First-principles data

free-standing (110) slab of tetragonal (P42/nmc) HfO$_2$ with 6 cation layers, indexed with a = 3.6 Å, b = 3.6 Å, c = 5.2 Å, 1 × (O → NH) per 26 Å² on each surface by r2SCAN+rVV10 (remark: not checked against measurements; the film left that phase as it relaxed, and what it became depends on the search) => mean bond length of NH bound to 2 cations (at the surface) 2.12 Å, mean Bader charge of NH bound to 2 cations (at the surface) -1.16 e, mean bond length of O bound to 2 cations (at the surface) 2.01 Å, mean Bader charge of O bound to 2 cations (at the surface) -1.28 e, mean bond length of O bound to 3 cations (at the surface) 2.07 Å, mean Bader charge of O bound to 3 cations (at the surface) -1.31 e
a free-standing (110) film of 10 cation layers cut from zinc blende (F-43m) AlN, indexed on a 4.4 × 4.4 × 4.4 Å cell, 2×2 cell, with 3 H2O taken up on each face per 54 Å² cell by r2SCAN+rVV10 (remark: not checked against measurements) => mean bond length of NH bound to 2 cations (at the surface) 1.85 Å, mean Bader charge of NH bound to 2 cations (at the surface) -1.54 e, mean bond length of NH bound to 3 cations (at the surface) 1.99 Å, mean Bader charge of NH bound to 3 cations (at the surface) -1.61 e, mean bond length of NH2 bound to 1 cation (at the surface) 1.80 Å, mean Bader charge of NH2 bound to 1 cation (at the surface) -0.79 e
unsupported 6-cation-layer (010) slab cleaved from ferroelectric o-Hf$_{0.5}$Zr$_{0.5}$O$_2$ (Pca21), P ∥ c, alt. Hf/Zr planes, O swapped for NH on both sides, 1 per side per 27 Å² by r2SCAN+rVV10 (remark: not checked against measurements; sensitive to the arrangement of H) => mean bond length of NH bound to 2 cations (at the face with the higher vacuum level) 2.14 Å, mean Bader charge of NH bound to 2 cations (at the face with the higher vacuum level) -1.17 e, mean bond length of O bound to 2 cations (at the face with the higher vacuum level) 2.03 Å, mean Bader charge of O bound to 2 cations (at the face with the higher vacuum level) -1.28 e, mean bond length of O bound to 3 cations (at the face with the higher vacuum level) 2.11 Å, mean Bader charge of O bound to 3 cations (at the face with the higher vacuum level) -1.34 e